Calculated properties

formula  case  method  remark  quadrupole coupling C_Q of ⁷¹Ga [MHz]
amorphous-phase InGaZnO4  Ga atom (bonded to 4 O; 3.05 Å from the defect) at interstitial H (charge +1; as a hydroxyl; nearest metals In at 2.4 Å, In at 2.6 Å, Ga at 2.9 Å, In at 3.0 Å and Ga at 3.1 Å)  HSE06 on r2SCAN geometries  such values missed their lab check; a learned potential made the glass  -23.8